| Formula | Symmetry | System | Method | Remark | Result |
|---|---|---|---|---|---|
| tetragonal SrCa2LaIr intermetallic | P4/mmm | - | PET-OMat-S (machine-learned potential) | - | bulk elastic modulus 33 GPa |
| monoclinic Pb4SnS3Se2 | Cm | substitutional P on the Se site (next to 6 Pb), sublattice concentration 1/6 | r²SCAN+SOC | - | theoretical ε(lowest unoccupied) − ε(highest occupied) 0.000 eV |
| rhombohedral Ir4Rh intermetallic | R-3m | (10-11) surface, 9.3 Å slab | HSE06 | doubtful: it includes the strain energy of another functional's geometry | surface energy 3.2 J m⁻² |
| monoclinic Pd8SbTe2 | C2/m | (100) surface, 14.2 Å slab | PBEsol | - | surface energy 0.7 J m⁻² |
| KTlI2 | R-3m | - | MACE-MPA-0 (machine-learned potential) | - | volume 46 Å^3/atom |
| tetragonal U2Pt2Sn intermetallic | P4/mbm | - | HSEsol | - | near-Fermi-level density of states (DOS, window half-width ≈ 0.4 eV) 0.461 states/eV per atom; DOS spin polarization near EF 8.46 %; largest on-site spin moment 1.951 μ_B |
| tetragonal MgGa2SiN4 | I-42m | - | HSE06 | - | theoretical band gap Eg 4.2 eV |
| perovskite gadolinium chromite | - | (001) surface, 10.5 Å slab | PBEsol | not the ground state | magnetic moment 2.0 μB/atom |